According to r²SCAN, Mg4MnSTe4 (I-4) (remark: doubtful) has a mean electron mass of 0.87 electron masses.

At the r²SCAN level, NiGaF5 (Immm, orthorhombic) (constrained to the ZnGaF5 lattice) (remark: doubtful) shows a mean electron mass of 5.64 electron masses.

At the PBEsol level, Na2SiSe3 (Cmc2_1, orthorhombic) (+1% isotropic strain within the (001) plane) shows a mean electron mass of 0.29 electron masses.

At the BLYP level, PbCd3S2Se2 (R3m, rhombohedral) shows a mean electron mass of 0.22 electron masses.